DFT results

bare, unpassivated (110) GaAs, surface Ga atom (bonded to 3 As, and to Si of the adsorbate; 0.2 Å below the adsorbate-free surface's top heavy atom) beside the adsorbed product of the step Si2Cl6 → SiCl3* + SiCl3* (SiCl3 = trichlorosilyl), 0.74 nm⁻² coverage
functional: r2SCAN+rVV10
remark: the product may have lower forms
shortest bond length Ga-As: 2.44 Å
longest bond length Ga-As: 2.58 Å
bond length Ga-Si (to the adsorbate): 2.43 Å